First-principles data

α-cristobalite SiO2(101) with 4.9 single silanols per nm², reaction O-ZnMe* + H → O-Zn(CH2)* + H2 (hydrogen abstraction by a radical; following O-H* + ZnMe2 → O-ZnMe* + CH4; the grafted Zn is bonded to one O of the surface), 1.63 nm² cell by r2SCAN+rVV10 → TS distance between the two H atoms that become bonded 0.92 angstrom, d(C–H) at the TS (bond cleaved) 1.37 angstrom, lower bound on the size of the imaginary frequency along the reaction coordinate at the TS 967 cm⁻¹
otherwise clean Ge(001) 2×1 surface with one substitutional Ga atom dimerised with the first atom, reaction H* + H* → H2(g) (recombinative desorption) at neighbouring atoms of two dimers in one row (Ge-H and Ge-H), 2.56 nm² cell by r2SCAN+rVV10 → TS distance between the two H atoms that become bonded 0.96 angstrom, transition-state interatomic distance of the Ge–H bond broken in the reaction, smaller of two values 1.90 angstrom, R(Ge-H) in the transition-state geometry, longer of the two bonds broken 1.91 angstrom, lower bound on the size of the imaginary frequency along the reaction coordinate at the TS 372 cm⁻¹
H-terminated Ge(111), reaction H* + H* → H2(g) (recombinative desorption) at two neighbouring top atoms (Ge-H and Sn-H), 1.25 nm² cell by r2SCAN+rVV10 → TS distance between the two H atoms that become bonded 0.97 angstrom, d(Ge–H) at the TS (bond cleaved) 1.87 angstrom, d(Sn–H) at the TS (bond cleaved) 2.08 angstrom, lower bound on the size of the imaginary frequency along the reaction coordinate at the TS 218 cm⁻¹
pristine Pd(111) surface, reaction H2 → H* + H* (dissociative adsorption), 1.05 nm² cell by r2SCAN+rVV10 (remark: r2SCAN+rVV10's magnetism here may be an artefact) → TS bond length of the H–H bond that is cleaved 0.96 angstrom, lower bound on the size of the imaginary frequency along the reaction coordinate at the TS 191 cm⁻¹